DFT results

Crystal & Symmetry & System & Functional & E$_{vac}$ − E$_{F}$ [eV] \\
\hline
CaIrSi$_{3}$ (calcium iridium silicide) & #107 & (001) slab, top layer Ir, then 2 Si & r2SCAN meta-GGA & 4.69 \\
Co2TbSi2(101) & #139 & top layer Si, then Co & r2SCAN meta-GGA & 4.91 \\
BaRh2B2 & I4/mmm & (101) surface, ending in half a plane of Ba over Rh & r2SCAN meta-GGA & 2.28 \\
Mn$_{3}$Al$_{2}$Si$_{3}$ (manganese aluminum silicide) & #2 & (010) slab, top layer Si, then MnAl$_{2}$ & r2SCAN meta-GGA & 4.63 \\
NdCoGe3 & I4mm & (001) surface, ending in Ge over Nd & r2SCAN meta-GGA & 4.57 \\
FeSSe(001) & #31 & top layer S, then Fe & r2SCAN meta-GGA & 5.63 \\
Pt2TbSi(101) & #62 & top layer Tb, then Tb and Pt2Si & r2SCAN meta-GGA & 3.07 \\
Sc$_{7}$Te (scandium telluride) & #63 & (010) slab, top layer 2 Sc, then Sc$_{2}$Te & r2SCAN meta-GGA & 3.45 \\
Gd3ScO & Pm-3m & (111) surface, ending in O over Gd3Sc & r2SCAN meta-GGA & 3.43 \\
intermetallic BaIn(010) & #63 & top layer Ba, then Ba and 2 In & r2SCAN meta-GGA & 2.14 \\
CNb$_{2}$P(10-11) & #194 & top layer Nb, then C & r2SCAN meta-GGA & 3.41 \\
SmOs$_{4}$B$_{4}$ (samarium osmium boride) & #86 & (110) slab, top layer Sm, then B & r2SCAN meta-GGA & 2.47 \\